We ran r2SCAN+rVV10 on the R-3m YOF (01-12)/Fm-3m LiBr (100) interface, fit 2 and found that its W_sep is 0.475 J/m^2, its shortest distance across the interface is 1.88 angstrom and its interface dipole potential is -1.03 eV. When the Pnma SnS (100)/R-3m KDyS2 (10-14) interface is calculated with r2SCAN+rVV10, the W_sep is 0.476 J/m^2, the shortest distance across the interface is 2.88 angstrom and the interface dipole potential is 0.627 eV. We ran r2SCAN+rVV10 on the Im-3m Li (111)/P21/c MoO2 (10-1) interface, fit 3 and found that its W_sep is 3.21 J/m^2, its shortest distance across the interface is 1.80 angstrom and its ΔΦ (Li relative to MoO2) is -1.90 eV. When P21/c MoO2(010) on P4/nmm BaHfN2(001) is calculated with r2SCAN+rVV10 (remark: this method failed a lab check: work of separation), the W_sep is 0.869 J/m^2.